Compound; Symmetry; System; Theory; Remark; Result
HfZrO4; Pc; Sc on Hf's site next to Sr on Hf's site, an ordered alloy; PBE0; -; "acceptor ionization energy (0/−1) 1.25 eV; (−1/−3) CTL above the VBM 1.98 eV"
triclinic ZrCaGeO5; P-1; aluminum substituting for germanium (Al_Ge); r2SCAN with HSE06 band edges; -; "zero-phonon line energy E_ZPL for capture of an electron by the defect with charge 0 4.34 eV; relaxation energy for electron capture in charge state 0 1.52 eV; average phonon energy for electron capture in charge state 0 56 meV; lower bound to the Huang-Rhys S factor for electron capture at a centre in charge state 0 27.1; configuration-coordinate crossing-point barrier for electron capture by the 0 charge state 1.31 eV; emission peak energy for radiative electron capture in charge state 0 2.82 eV"
pseudowollastonite (CaSiO3); C2/c; lithium substituting for calcium (Li_Ca), reduced coordinates (0, 0.66, 0.25), position 4e; HSE; further charges may be stable; "acceptor ionization energy (0/−1) 0.78 eV; (0/−1) CTL below the CBM 5.76 eV"
Ca2Pt2Ge; C2/c; (001) surface, ending in half a plane of Ge over Ca; r²SCAN; -; WF 2.97 eV
rhombohedral K3B6O10Br; R3m; silicon substituting for boron (Si_B), crystallographic site 9b, atomic coordinates (0.25, 0.75, 0.34); r2SCAN with HSE06 band edges; -; "(+1/−1) CTL above the VBM 5.01 eV; (+1/−1) CTL below the CBM 1.64 eV"
bismoclite (BiOCl); -; vacancy on the oxygen sublattice (V_O), growth conditions giving the lowest defect formation energy; r2SCAN+rVV10 with HSE06 band edges; further charges may be stable; midgap formation energy 0.15 eV
tetragonal BeZn4S5; I-4m2; neutral vacancy on the sulfur sublattice (V_S), 2c site (0, 0.5, 0.25), under S-rich conditions; r²SCAN; -; "formation energy of the unrelaxed defect 4.53 eV; total moment difference (final − initial) 0.0 μ_B"
rhombohedral Ba2NCl (10-11) surface; R-3m; terminated by a half layer of Cl, with Ba beneath; r2SCAN+rVV10; -; E_surf 0.55 J/m2